Formula & Symmetry & Method & Result \\
\hline
GeNb4Se8 & P63/mmc & r²SCAN & shortest Nb–Se bond length 2.57 Å; shortest Ge–Se bond length 2.77 Å \\
tetragonal ThGeS & #139 & r²SCAN & bulk resistivity times mean free path along the axis where the product is largest 209 ×10⁻¹⁶ Ω m² \\
tetragonal lanthanum manganese antimonide La$_{2}$MnSb$_{4}$ & #115 & r2SCAN+rVV10 & modulus of rigidity 30.0 GPa; E 77.0 GPa; lateral contraction ratio ν 0.29; crystal density 6.68 g/cm³; modulus of hydrostatic compression 56.9 GPa; universal anisotropy index (5G_V/G$_{R}$ + K$_{V}$/K$_{R}$ − 6) 1.2 \\
orthorhombic Li$_{2}$NaIBr$_{2}$ & #36 & r2SCAN+rVV10 & distance to the convex hull 42 meV/atom; atomization energy per atom 3.07 eV/atom; crystal density 3.08 g/cm³; formation energy with SOC -1.599 eV/atom \\
NiPd14Zn & Amm2 & r²SCAN & saturation magnetization 0.27 T; spin polarisation at the Fermi level -69 % \\
orthorhombic sodium tantalum oxide NaTa$_{3}$O$_{8}$ & #72 & r²SCAN & compression modulus 216 GPa \\
orthorhombic RbCsSbF$_{5}$ & #63 & r²SCAN & electron effective mass for density of states calculations 2.2 m_e; conduction-band effective DOS at 300 K 7.9e+19 per cm³; energy difference between the first and second conduction bands 0.17 eV; m$_{h}$* 9.8 m_e; m*$_{DOS}$,h 7.6 m_e; effective density of states in the valence band at 300 K 5.2e+20 per cm³ \\
tetragonal lanthanum manganese platinum antimonide La$_{2}$MnPt$_{4}$Sb$_{3}$ & #115 & r²SCAN & La 5d orbital occupancy per atom 2.2; centroid of the occupied La 5d PDOS (E$_{F}$ = 0) -2.57 eV; La 4f orbital occupancy per atom 0.2; centroid of the occupied La 4f PDOS (E$_{F}$ = 0) -2.00 eV; Mn 3d orbital occupancy per atom 5.4; centroid of the occupied Mn 3d PDOS (E$_{F}$ = 0) -3.41 eV \\
Tb2Mg3Ni2 & Cmmm & r²SCAN & Tb 5d orbital occupancy per atom 2.5; centroid of the occupied Tb 5d PDOS (E$_{F}$ = 0) -2.09 eV; Ni 3d orbital occupancy per atom 8.9; centroid of the occupied Ni 3d PDOS (E$_{F}$ = 0) -1.93 eV \\
monoclinic Mg$_{8}$IrCu$_{2}$ intermetallic & #12 & r²SCAN & absorption cross section per unit volume of a small sphere in water from 400 to 700 nm 16 μm²/μm³; absorption cross section per unit volume of a small sphere in water from 700 to 1350 nm 3.3 μm²/μm³ \\
Fe5Zn2Ga & I4/mmm & r²SCAN & interband ε$_{2}$ averaged over 800–2500 nm 51 \\
tetragonal lithium manganese phosphide LiMnP & #129 & r2SCAN shifted to the HSE06 gap & long-wavelength limit of the optical refractive index n$_{∞}$ 3.10; ε$_{∞}$ 9.59; 589 nm refractive index 3.79; birefringence Δn at long wavelengths 0.441; double refraction for 589 nm light 0.561; direct absorption onset at α = 1 μm⁻¹ 1.84 eV \\
cubic lutetium dodecaboride (LuB$_{12}$) & #225 & r²SCAN & elastic modulus c$_{11}$ 435 GPa; elastic modulus c$_{12}$ 120 GPa; elastic modulus c$_{44}$ 253 GPa \\
BaMnF6 & R-3 & r2SCAN+U & slope of E$_{g}$ versus pressure -13.5 meV/GPa; calculated ∂E$_{g}$/∂(ln V) 0.33 eV; calculated derivative of the smallest direct gap with respect to ln V 0.02 eV; d ln μ/d ln V of the magnetic moment μ 0.03; modulus of hydrostatic compression 24.4 GPa \\
orthorhombic cesium titanium telluride Cs$_{2}$TiTe$_{3}$ & #63 & r2SCAN+rVV10 & calculated smallest direct gap including spin–orbit coupling (SOC) 0.62 eV \\
orthorhombic Nd$_{3}$Ag$_{4}$Sn$_{4}$ intermetallic & #71 & r²SCAN & shortest Ag–Sn bond length 2.77 Å; shortest Nd–Sn bond length 3.25 Å; shortest Nd–Ag bond length 3.31 Å \\